Calculated properties

Q: What does HSE06 give for the sodium thulium bismuth selenide Na$_3$Tm$_2$BiSe$_6$ [C2/m, No. 12] (remark: 4f levels left out)?
A: The calculated least direct gap is 3.53 eV.

Q: What does r2SCAN+rVV10 give for the cesium lutetium telluride CsLuTe$_2$ [P6$_3$/mmc, No. 194]?
A: The electron mass (in the ab plane) is 0.40 m_e and the electron mass (along c) is 0.56 m_e.

Task: estimate the r²SCAN result for NaAgPuS3 [P21/m].
Answer: sizes of spin moments (with spin-orbit coupling, Pu) 3.84 μB and net spin moment (with spin-orbit coupling) 3.86 μB per formula unit

Task: estimate the r²SCAN result for TaNbV2Ni2 [Amm2].
Answer: interband ε2 (0.5 eV) 130, interband ε2 (0.75 eV) 78, interband ε2 (1 eV) 60, interband ε2 (1.25 eV) 44, interband ε2 (1.5 eV) 42 and interband ε2 (2 eV) 28

Task: estimate the r²SCAN result for the sodium indium tin oxide Na$_3$In$_3$SnO$_8$ [R-3m, No. 166].
Answer: hole mass (in the ab plane) 2.9 m_e

Task: estimate the r2SCAN+U result for FeGeIrO$_6$ [P-31c, No. 163].
Answer: bulk over shear modulus 2.16, longitudinal sound speed 6.57 km/s, transverse sound speed 3.52 km/s, mean sound speed 3.93 km/s, Debye temperature 539 K and minimum lattice thermal conductivity 1.6 W/(m K)

Task: estimate the r²SCAN result for Ba2LaInO5 [Cmc21].
Answer: nearest neighbours (In–O) 2.08 Å, nearest neighbours (La–O) 2.38 Å and nearest neighbours (Ba–O) 2.65 Å

Task: estimate the r²SCAN result for the silver gold oxide AgAuO$_2$ [I4$_1$22, No. 98].
Answer: nearest neighbours (Au–O) 2.05 Å and nearest neighbours (Ag–O) 2.23 Å

Task: estimate the r²SCAN result for the lithium silicide Li$_2$Si [R-3m, No. 166].
Answer: reflectance (450 nm) 18 %, reflectance (550 nm) 42 %, reflectance (633 nm) 53 % and reflectance (650 nm) 54 %

Task: estimate the r2SCAN+rVV10 shifted to the HSE06 gap result for ordered Cs$_{1.5}$K$_{0.5}$AgSb [Pm, No. 6].
Answer: calculated onset above band gap 0.23 eV, onset of direct absorption at 10 per μm 2.36 eV, direct absorption at 589 nm 1.5 per μm and efficiency of an ideal solar cell 0.5 μm thick by direct absorption 22.1 %

Q: What does r²SCAN give for Au$_4$GeBi [F-43m, No. 216]?
A: The volume is 21 Å³/atom.

Task: estimate the r²SCAN result for the strontium platinum ruthenium oxide Sr$_2$PtRuO$_6$ [C2/m, No. 12].
Answer: log moment slope with log volume 0.65 and hydrostatic bulk modulus 124 GPa

Task: estimate the r²SCAN result for MnFe15 [Pm-3m].
Answer: interband ε2 (3 eV) 17 and interband ε2 (5 eV) 6.1

Q: What does r2SCAN+U give for the cesium neptunium chloride Cs$_3$Np$_2$Cl$_9$ [R-3c, No. 167]?
A: The electrons per atom (filled shells, Cs 5p) is 6.0, the band centre from the valence band top (filled shells, Cs 5p) is -7.95 eV, the electrons per atom (filled shells, Np 6d) is 1.7, the electrons per atom (filled shells, Np 5f) is 4.2, the band centre from the valence band top (filled shells, Np 5f) is -0.18 eV and the electrons per atom (filled shells, Cl 3p) is 5.5.

Q: What does r²SCAN give for PdPtAl [P63/mmc]?
A: The permittivity at 633 nm (ε1) is -3.5 and the permittivity at 633 nm (ε2) is 20.

Q: What does HSE06 give for Mn9(PO4)8 [P-1]?
A: The sizes of the largest moments within atomic spheres (Mn) is 4.28 μB.